Simulation summary

When a (0001) slab of rhombohedral Co3Ga2Al2 (space group R-3m) (19.2-Å-thick slab) is calculated with PBEsol, the calculated E_g is 0.00 eV.

We ran LDA on a (100) slab of tetragonal Ta3Al2 (space group P4/mbm) (6.9-Å-thick slab) and found that its calculated E_g is 0.00 eV.